formula; space group; system; method; remark; me* [m_0]
Mo₄SeTe₇; P3m1; +1% [11̄00] uniaxial strain; LDA; doubtful: the gap is so narrow that the bands may be inverted; 0.78
In₂N₅Sc₂Y; Immm; +1.6% (001) biaxial strain; r2SCAN; -; 0.19
GeMgO₆SiZn; R3; -; PBE; -; 0.32
YScO3; R-3c; -; PBEsol; -; 0.65
Cd3SSe2; I-4m2; -; AM05; -; 0.07
GeO₈Si₂Sn; P3; -; PBE+D3; -; 0.63
BiSeBr (bismuth selenobromide); Pnma; -; r²SCAN+D4; -; 0.33
Ge₃N₈Si₃; P6̄; -2% (0001) biaxial strain; LAK; -; 0.38
AlCu₂GaS₄; I4̄; -; PBE; -; 0.18
Ge5SnN8; I-4; -; PBEsol; -; 0.15
AlNbO4; Pbcn; -1.2% biaxial strain in the (001) plane; PBEsol; doubtful; 1.12
AlInN₆Sc₄; Cm; -; PBEsol; doubtful; 0.49
Ga2SeS; -; sheet; LDA; doubtful; 0.44
MgO₅Zn₄; P3m1; -; r2SCAN; -; 0.26
AlBN₃Y; Cmcm; -; r²SCAN+rVV10; -; 0.48
LiO₆Ti₂Y; Pmn2₁; -; PBEsol; doubtful; 3.15